Simulation summary

| Compound | Symmetry | Method | Net moment [μB per atom] |
|---|---|---|---|
| Rb2Au2NpTe4 | C2/m | r2SCAN+rVV10 | 0.00 |
| Cs3GdV2O8 | P-3m1 | DFT-r2SCAN | 0.50 |
| VNi15Cu4 | P4/mmm | DFT-r2SCAN | 0.32 |
| Rb2MnBr4 | I4/mmm | r2SCAN+U+rVV10 | 0.00 |
| GdB12 | Fm-3m | DFT-r2SCAN | 0.00 |
| Ba3CrHf2O9 | C2/m | r2SCAN+U | 0.00 |
| Fe3(P2O7)2 | P2_1/c | r2SCAN+U | 0.00 |
| Rb3USe4 | P2/c | r2SCAN+rVV10 | 0.00 |
| Ca2BiHfO6 | R3 | DFT-r2SCAN | 0.00 |
| Na2MoBr6 | R-3 | r2SCAN+U+rVV10 | 0.22 |
| Ca3Cd3CoO8 | R-3m | r2SCAN+U | 0.00 |
| SrZnCoF6 | P-31c | r2SCAN+U | 0.33 |